Calculated properties

NbTaO₂Cl₄ in P1̄ was studied in derived from perturbation theory for the dielectric response (r2SCAN), where its highest principal index of refraction equals 2.43 and its largest principal Born effective charge of Nb equals 9.61 e.
Pb₂KSbTe₄ in R3m was studied in derived from perturbation theory for the dielectric response (r2SCAN), where its highest principal index of refraction equals 4.30 and its average Born effective charge of Sb equals 6.27 e.
PbCsPSe₄ in Pnma was studied in derived from perturbation theory for the dielectric response (r2SCAN), where its highest principal index of refraction equals 2.57 and its average Born effective charge of Pb equals 3.36 e.
Within derived from perturbation theory for the dielectric response (r2SCAN), Ni₂CsSe₃ in R3̄m is found to have a highest principal index of refraction of 4.04 and an average Born effective charge of Ni of 0.34 e.
Within derived from perturbation theory for the dielectric response (r2SCAN), PtCs₆Te₂ in P6̄2m is found to have a highest principal index of refraction of 2.10 and an average Born effective charge of Pt of -2.04 e.
Within derived from perturbation theory for the dielectric response (r2SCAN), KScCl4 in Cmcm is found to have a highest principal index of refraction of 1.73 and a largest principal Born effective charge of Sc of 4.18 e.
Within derived from perturbation theory for the dielectric response (r2SCAN), NbOI₂ in C2 is found to have a highest principal index of refraction of 2.95 and a largest principal Born effective charge of Nb of 8.38 e.
Within derived from perturbation theory for the dielectric response (r2SCAN), TaRhO₄ in P4̄2₁m is found to have a highest principal index of refraction of 2.80 and a largest principal Born effective charge of Ta of 8.60 e.